Compound & Space group & Case & Functional & Remark & Result \\
\hline
Al$_8$SbAs$_7$ & F$\bar{4}$3m & point defect $\mathrm{Se_{Sb}}$, chemically ordered alloy & r2SCAN with HSE06 band edges & this method missed its lab check & highest thermodynamically stable charge state 1 e; lowest stable defect charge state 0.00 e \\
InAl$_3$P$_4$ & P$\bar{4}$3m & point defect $\mathrm{La_{Al}}$, chemically ordered alloy & HSE & a charge may not be stable & highest thermodynamically stable charge state 1 e; lowest stable defect charge state 0.00 e \\
CO_S in free-standing monolayer 1T-SnS$_2$ & - & - & dielectric-dependent range-separated hybrid r2SCAN & a charge is only barely stable & q$_{max}$ (stable charge states) 2 e; lowest thermodynamically stable charge state -2 e \\
WO$_3$ & P2$_1$/c & point defect $\mathrm{Se_{O}}$, Wyckoff position 4e, coordinated by 2 W at 1.97 Å on average & r2SCAN with HSE06 band edges & a lower state may be missing; a charge may not be stable; a further charge may be stable & highest thermodynamically stable charge state 6 e \\